h-BN, O_N center, measured cell parameters, net charge 0, electron spin 1/2, defect symmetry close to Cs by r²SCAN on HSE06 geometries → net spin on all the B atoms 0.82 electrons, net spin on all the N atoms 0.12 electrons, net spin on all the O atoms 0.06 electrons
low quartz (SiO2), C_Si-B_Si pair, 0 charge state, S = 1/2, symmetry close to C1 by HSE06 → net spin on all the B atoms 0.00 electrons, net spin on all the C atoms 0.00 electrons, net spin on all the O atoms 1.00 electrons, net spin on all the Si atoms 0.00 electrons
β-Si3N4, C_N-B_Si pair, defect charge +1, S = 1/2, N position (3 × Si, d_avg = 1.73 Å), ~C1 point symmetry by DD-PBE0 on HSE06 geometries → net spin on all the B atoms 0.01 electrons, net spin on all the C atoms 0.75 electrons, net spin on all the N atoms 0.18 electrons, net spin on all the Si atoms 0.06 electrons
wurtzite GaN (space group P63mc), B_Ga center, defect charge +1, electron spin 1/2, point symmetry close to C_3v by HSE06 → net spin on all the B atoms 0.00 electrons, net spin on all the Ga atoms -0.01 electrons, net spin on all the N atoms 1.01 electrons